Computed values

Within r2SCAN+rVV10, one H2O molecule in glassy Na$_{2}$Si$_{2}$O$_{5}$ (at one cell's bottleneck, in a ring of 4 Na, 2 Si and 6 O atoms, centred 1.94 Å from the nearest atom of the undisturbed glass, closest contact H to O 1.48 Å, at the transition state) (remark: a learned potential made the glass; bonds of the glass change; for the intact gas, which may also react with the glass; one of the path's saddles is unconfirmed, so the barrier may be too low; a lower path may be missing) is found to have a 7th highest guest harmonic frequency in the frozen-host approximation of 380 cm⁻¹ and a 8th highest guest harmonic frequency in the frozen-host approximation of 340 cm⁻¹. Within HSE06 on r2SCAN geometries, an In atom (neighbours O at 2.02, 2.10, 2.11, 2.12 and 2.33 Å; nearest metal In at 3.09 Å; 4.46 Å from the defect) at an O vacancy (charge +1; the missing O was bonded to 3 In; nearest metals In at 2.2 Å, In at 2.3 Å, In at 2.8 Å, Zn at 3.6 Å and In at 3.7 Å) in In-Ga-Zn oxide (amorphous, 10:1:1 metal atomic ratio) (remark: a learned potential made the glass; it may ionize in a larger cell; this form is never the stable one in HSE06) is found to have a spin-up minus spin-down s-electron count in the atomic PAW sphere of 0.003 electrons, an on-site p spin magnetisation within the PAW radius of 0.002 electrons and a d spin density integrated over the atom's PAW sphere of 0.001 electrons.